Calculated properties

At the harmonic transition-state theory on r2SCAN+rVV10//rev-vdW-DF2 level, the reaction chd* → cyclo[CH2CHCHCHCHCH]* + H* on Ru(0001) precovered with 1.9 (EtCp) per nm² (1.59 nm² cell, chd: 1,3-cyclohexadiene) (remark: the same calculation in rev-vdW-DF2 missed its lab check on clean surfaces' barriers; may be too fast, as any rise to the separated fragments isn't counted) shows a log10 kf(200 °C) in s⁻¹ of 11.0, a log10 kf(300 °C) in s⁻¹ of 11.4 and a log10 kf(400 °C) in s⁻¹ of 11.6.
According to harmonic transition-state theory on r2SCAN+rVV10//rev-vdW-DF2, the reaction MoCp(CO)2(NO)* + H* → Mo(CO)2(NO)* + CpH* on Mo(321) (remark: the same calculation in rev-vdW-DF2 missed its lab check on barriers; only an estimate, as no saddle converged; further bonds break past the saddle) has a log10 of the forward reaction rate per site in s⁻¹ at unit coverages and 200 °C of 0.3, a log10 of the forward reaction rate per site in s⁻¹ at unit coverages and 300 °C of 2.7, a log10 of the forward reaction rate per site in s⁻¹ at unit coverages and 400 °C of 4.3 and a log10 kb (s⁻¹ per site, unit coverages) at 300 °C of 4.6.
According to harmonic transition-state theory on optB88-vdW//rev-vdW-DF2, CHCOH* → COH* + CH* on Rh(111) (remark: the same calculation in rev-vdW-DF2 missed its lab check on barriers; no saddle, as the path falls straight to the products) has a log10 kf(200 °C) in s⁻¹ of 7.8, a log10 kf(300 °C) in s⁻¹ of 8.6, a log10 kf(400 °C) in s⁻¹ of 9.2, a log10 kb (s⁻¹ per site, unit coverages) at 300 °C of 3.1 and a log10 of the reactive uptake coefficient per gas-surface collision at T = 300 °C of 0.0.
According to harmonic transition-state theory on r2SCAN+rVV10//rev-vdW-DF2, the reaction Ir(acac)2* + O* → Ir(acac)* + CH3C(O)2CHC(CH3)O* on Ir(111) (acac: acetylacetonate) (remark: the same calculation in rev-vdW-DF2 missed its lab check on barriers; the saddle is only one stage's, and another may be higher; a lower path, on which other bonds change too, may exist; a much lower path may exist; DFT didn't follow the whole path) has a log10 of the forward reaction rate per site in s⁻¹ at unit coverages and 200 °C of -14.1, a log10 of the forward reaction rate per site in s⁻¹ at unit coverages and 300 °C of -9.3, a log10 of the forward reaction rate per site in s⁻¹ at unit coverages and 400 °C of -5.9 and a log10 kb (s⁻¹ per site, unit coverages) at 300 °C of -9.3.